Computed values

crystal, case, functional, remark, "overall ESR hyperfine broadening from In, Ga and H nuclei (standard deviation σ) [mT]", "overall ESR hyperfine broadening from In, Ga and H nuclei (standard deviation σ, single dominant nucleus excluded) [mT]", spin PR (fraction of the ~170-atom supercell)
InGaZnO₄ in the amorphous phase, "interstitial H (charge 0; as H on metal; nearest metals Zn at 1.8 Å, Ga at 2.5 Å, Ga at 2.6 Å, Ga at 2.8 Å and Zn at 2.9 Å)", LAK on r2SCAN geometries, not checked against measurements; a learned potential made the glass; the structure isn't a minimum in HSE06; this form is never the stable one in HSE06, 19.5, 3.8, 0.030